DFT results

When AlB$_3$P$_3$As (Pm) is calculated with PET-OMAD-S (machine-learned potential), the formation energy from the elements is -0.17 eV per atom.